Task: estimate the r2SCAN+rVV10 result for CsAgTe (Pmma, No. 51).
Answer: calculated Eg 1.78 eV

Q: What does r²SCAN give for the (20-21) surface of HfPtAl (P-62m)?
A: The surface energy is 1.96 J/m2.

Q: What does r²SCAN give for Ti3P-type Nb3Si?
A: The density ρ is 7.49 g/cm3, the decomposition energy (negative if stable) is 11 meV atom⁻¹, the cohesive energy is 6.47 eV per atom and the total DOS at the Fermi energy is 0.60 per eV per atom.
Measurements on it find a density of 7.53 g/cm³ (Ti3P type).

Task: estimate the r²SCAN result for HoRuSi2 (P21/m, No. 11) (remark: −2.32 eV on another face).
Answer: energy of adsorption of CO (r²SCAN meta-GGA) -1.36 eV